- 2H-CuScO2 (P63/mmc), chromium substituting for scandium (Cr_Sc), 25% Cr doping: SCAN total magnetic moment per cell 3 μB, largest atomic spin magnetic moment 2.911 μB
- Sr2NiF6 (P-3m1): PBEsol ΘD (elastic) 389.8 K
- In3CuCo(11-20) surface (P3m1), thickness t = 8.8 Å: SevenNet-0 (machine-learned potential) surface formation energy 0.66 J/m²
- Al3GaN3As(11-20) surface (P3m1), thickness t = 4.9 Å: r²SCAN ⟨dNN⟩ 1.916 Å, film thickness (nucleus to nucleus) 4.650 Å, shortest interatomic distance d_min 1.795 Å
- Sc3NO3(010) surface (P21/m), thickness t = 6.3 Å: PBEsol ionization potential (IP) 4.89 eV
- Cd2Mg6KRbP6 (Fmm2): PET-MAD-S 1.6+D3(BJ) (machine-learned potential) volume 23.6 Å³/atom
- Al12W (Im-3), antimony substituting for tungsten (Sb_W), 1-in-4 replacement: SevenNet-0 (machine-learned potential) substitutional energy 3.38 eV
- AgTeSe4(110) surface (P2/c), thickness t = 7.9 Å: HISS DOS near EF (about ±0.2 eV) 0.285 states/eV per atom
- RhPt5, (100) film, about 10 Å thick, with Pd for the outermost Pt: optB88-vdW work function 5.18 eV
- MoPt (P4/mmm), (101) surface, 9.0 Å film: HSE06 calculated bandgap 0.00 eV
- TiRu3O8 (P2/m), neutral Ti vacancy, 48-atom cell: PBEsol DOS near EF (about ±0.4 eV) 0.619 states/eV per atom
- Ag5Au4(110) surface (I4/mmm), thickness t = 6.1 Å: TASK (remark: doubtful: the k-mesh, or the interpolation on it, may be too coarse) work function 4.17 eV
- Co6Fe5Mn (Immm), neutral missing iron atom (V_Fe) (site 2 of 3), 24-atom supercell, referenced to the pure elements: HSE06 (remark: doubtful: it includes the strain energy of another functional's geometry) E_form 3.97 eV
- HgCsBrI2(100) surface (P21/m), thickness t = 7.8 Å: GW (G₀W₀@PBEsol) calculated direct band gap 5.212 eV
- In2Tl3I5 (C2/m): HSE06 volume 44.3 Å³/atom
- orthorhombic Sb2Se3 (Pnma), two-dimensional structure, thickness of 2 layers: HSE06@PBE calculated direct band gap 1.381 eV; vs observed: bulk Sb2Se3 (orthorhombic, Pnma): smallest direct gap 1.17 eV (298 K)
- MnCrV2 (Fm-3m), neutral interstitial nitrogen atom (N_i), periodic cell with 32 atoms: r²SCAN maximum host-atom displacement Δr_max 0.310 Å
- Mn4PdNi5 (Pmmm): BEEF-vdW volume 12.8 Å³/atom
- Mn3Co3Si2 (R3m), (11-20) surface, 3.9 Å film: r²SCAN magnetic moment 1.99 μB per atom
- Co5Mo(10-10) surface (P-62m), thickness t = 11.3 Å: HSEsol (remark: doubtful: it includes the strain energy of another functional's geometry) surface formation energy 1.78 J/m²
- Heusler GaMnCo2, lead substituting for gallium (Pb_Ga), 1-in-8 replacement: r²SCAN (remark: doubtful) total magnetic moment per cell 36.61 μB
- Sr6AlSb2 (P-62m): PET-OMat-S (machine-learned potential) bulk modulus B0 27 GPa
- CuScSe2 (P3m1): HSE06 calculated largest energy gap near the Fermi level 1.579 eV, calculated highest occupied to lowest unoccupied eigenvalue gap 1.579 eV
- AlAg2Ti(110) surface (P4/mmm), thickness t = 6.3 Å: PBEsol+DMFT maximum long-time d-shell magnetic moment in the paramagnetic phase 0.952 μB, largest instantaneous d-electron local moment 1.887 μB, ratio of the quasiparticle effective mass to the band mass 1.653
- CoSc2Mg2(001) surface (I4/mmm), thickness t = 10.0 Å: LDA magnetic moment 0.00 μB per atom
- Hg2Cd5Te7 (Cm), arsenic substituting for tellurium (As_Te) (site 3 of 7), 1-in-21 replacement: PBEsol substitutional energy 1.20 eV
- Sn4AuNi2 (R-3m), lithium substituting for gold (Li_Au), 1-in-4 replacement: r²SCAN substitutional energy 0.04 eV
- AlZr2N (C2/m): PBEsol ΘD (elastic) 505.7 K
- MnLiCsTe2 (I-4m2): PBEsol+DMFT (remark: not the ground state) maximum long-time d-shell magnetic moment in the paramagnetic phase 4.809 μB, largest instantaneous d-electron local moment 4.829 μB
- orthorhombic W2C, vanadium substituting for tungsten, 1-in-16 replacement: TM DOS near EF (about ±0.4 eV) 0.481 states/eV per atom
- chalcopyrite AlCuS2, chromium substituting for copper (Cr_Cu), 1-in-10 replacement: PBEsol+U total magnetic moment per cell 5.003 μB, largest atomic spin magnetic moment 4.292 μB
- AlGa3Ca2(010) surface (Cm), thickness t = 4.5 Å: r²SCAN ⟨dNN⟩ 2.793 Å, film thickness (nucleus to nucleus) 2.703 Å, shortest interatomic distance d_min 2.589 Å